Calculated properties

Within r2SCAN+rVV10, Rb3PbPu3Se8 (space group R-3m) is found to have a states at Fermi level with spin-orbit coupling of 0.85 per eV per atom.